DFT results

At the HSE06 level, Mg<sub>4</sub>PdAg<sub>2</sub> in R-3m, No. 166 shows a mean density of states in a window of roughly ±0.4 eV centred on E<sub>F</sub> of 0.289 states/eV per atom.
According to BEEF-vdW, TaMo<sub>3</sub> in P4/mmm, No. 123 has a mean density of states in a window of roughly ±0.4 eV centred on E<sub>F</sub> of 0.556 states/eV per atom.
According to HSE06, Nb<sub>Zr</sub> (14-fold site) in Zr<sub>3</sub>Sb<sub>4</sub> in I4/mmm, No. 139 (1 in 15) has a mean density of states in a window of roughly ±0.4 eV centred on E<sub>F</sub> of 0.420 states/eV per atom.
At the PBEsol level, W<sub>Ta</sub> (site 3 of 3) in HfTa<sub>3</sub>C<sub>3</sub> in R3m, No. 160 (1 in 12) shows a mean density of states in a window of roughly ±0.4 eV centred on E<sub>F</sub> of 0.392 states/eV per atom.
According to HSE06, neutral V<sub>Ga</sub> (site 3 of 5) in Ca<sub>2</sub>Ga<sub>7</sub>Ge in P-4m2, No. 115 (30-atom cell) has a mean density of states in a window of roughly ±0.4 eV centred on E<sub>F</sub> of 0.251 states/eV per atom.
At the rev-vdW-DF2 level, Nb substituting for Si in Ti3C2Si in P63/mmc (1 in 8) shows a mean density of states in a window of roughly ±0.4 eV centred on E<sub>F</sub> of 0.364 states/eV per atom.
At the r2SCAN level, a neutral C-on-Co antisite in MgRhCo2C in P4/mmm (30-atom cell) (remark: doubtful: the cell isn't fully relaxed) shows a mean density of states in a window of roughly ±0.4 eV centred on E<sub>F</sub> of 0.513 states/eV per atom, a spin polarization P close to the Fermi level of -25.66 %, a total spin moment per cell of 10.72 μB and a maximum local spin moment of 1.500 μB.
At the HSE12s level, a vanadium atom occupying a Mo lattice site in W<sub>2</sub>TiMoS<sub>8</sub> in P3m1, No. 156 (1 in 4) shows a mean density of states in a window of roughly ±0.4 eV centred on E<sub>F</sub> of 0.120 states/eV per atom.
At the HSE06 level, Bi<sub>Ge</sub> in Ge<sub>2</sub>SnTe<sub>4</sub> in P-1, No. 2 (1 in 10) shows a mean density of states in a window of roughly ±0.4 eV centred on E<sub>F</sub> of 0.318 states/eV per atom.
At the LDA level, Re<sub>Mn</sub> in MnGaGe in P4/nmm, No. 129 (1 in 8) shows a mean density of states in a window of roughly ±0.4 eV centred on E<sub>F</sub> of 0.602 states/eV per atom, a spin polarization P close to the Fermi level of -23.98 %, a total spin moment per cell of 15.27 μB and a maximum local spin moment of 2.338 μB.
According to r2SCAN+SOC, Ag substituting for Rh in RhSn2 in I4/mcm (1 in 8) has a mean density of states in a window of roughly ±0.4 eV centred on E<sub>F</sub> of 0.365 states/eV per atom.
According to HSE06, Ca substituting for Mg in Mg3Ir2CuIn3 in P-62m (1 in 9) has a mean density of states in a window of roughly ±0.4 eV centred on E<sub>F</sub> of 0.348 states/eV per atom.
According to AM05, C15 TiCo<sub>2</sub> in Fd-3m, No. 227 has a mean density of states in a window of roughly ±0.4 eV centred on E<sub>F</sub> of 1.429 states/eV per atom.
According to r2SCAN+rVV10+SOC, a neutral Hf-on-Mg antisite in MgSc2Hf in P4/mmm (48-atom cell) has a mean density of states in a window of roughly ±0.4 eV centred on E<sub>F</sub> of 1.035 states/eV per atom.
At the BEEF-vdW level, an isolated sheet of ditungsten trinitride (W<sub>2</sub>N<sub>3</sub>) shows a mean density of states in a window of roughly ±0.4 eV centred on E<sub>F</sub> of 0.390 states/eV per atom.
At the r2SCAN+SOC level, SrLa3Al8 in Cm shows a mean density of states in a window of roughly ±0.4 eV centred on E<sub>F</sub> of 0.516 states/eV per atom.
At the PBEsol level, Sn substituting for In (site 3 of 3) in La3In5 in Cmcm (1 in 20) shows a mean density of states in a window of roughly ±0.4 eV centred on E<sub>F</sub> of 0.733 states/eV per atom.
According to PBEsol, Y<sub>2</sub>Ru<sub>2</sub>BSi<sub>2</sub> in C2/m, No. 12 has a mean density of states in a window of roughly ±0.4 eV centred on E<sub>F</sub> of 0.444 states/eV per atom.
At the rMGGAC level, Mg<sub>2</sub>Ag<sub>3</sub>In in Cmmm, No. 65 shows a mean density of states in a window of roughly ±0.4 eV centred on E<sub>F</sub> of 0.232 states/eV per atom.
According to PBEsol, V<sub>6</sub>MnCo in P4/mmm, No. 123 has a mean density of states in a window of roughly ±0.4 eV centred on E<sub>F</sub> of 0.857 states/eV per atom.
According to optPBE-vdW, Ca<sub>Mg</sub> in Mg<sub>2</sub>Pt<sub>6</sub>B in Fm-3m, No. 225 (1 in 8) has a mean density of states in a window of roughly ±0.4 eV centred on E<sub>F</sub> of 0.491 states/eV per atom.
At the HSE06 level, neutral Ag<sub>Pd</sub> in Mg<sub>4</sub>RhPd<sub>2</sub>Ag in R-3m, No. 166 (32-atom cell) shows a mean density of states in a window of roughly ±0.4 eV centred on E<sub>F</sub> of 0.331 states/eV per atom.
According to HSE06, AgCu<sub>4</sub> in P4/nmm, No. 129 has a mean density of states in a window of roughly ±0.4 eV centred on E<sub>F</sub> of 0.236 states/eV per atom.
According to r2SCAN, Fe<sub>3</sub>WB<sub>4</sub> in Pc, No. 7 has a mean density of states in a window of roughly ±0.4 eV centred on E<sub>F</sub> of 0.457 states/eV per atom, a spin polarization P close to the Fermi level of -22.16 %, a maximum local spin moment of 2.252 μB and an alloy formation enthalpy from the I41/amd parent compounds WB and FeB of 59.79 meV/atom.